First-principles data

one HF molecule on free-standing graphene with a four-atom hole (one C and its three neighbours), at the transition state for passing through | r2SCAN+rVV10 | pore widening, taken as the average in-plane shift of the nearest atoms away from the guest: 0.15 angstrom | maximal single-atom displacement in the host sheet: 0.25 angstrom | sheet deformation energy: 0.56 eV
one Ne atom on free-standing monolayer h-BN with a triangular nine-atom hole (six B and three N) whose 9 rim atoms each carry one H, at the transition state for passing through | r2SCAN+rVV10 | rim widening, average in-plane displacement of the nearest N atoms away from the permeant: 0.02 angstrom
single CO molecule on pristine free-standing 2D SiO$_{2}$ (hexagonal bilayer), in its well within the opening | r2SCAN+rVV10 | rim widening, average in-plane displacement of the nearest O atoms away from the permeant: 0.01 angstrom | rim widening, average in-plane displacement of the nearest Si atoms away from the permeant: 0.01 angstrom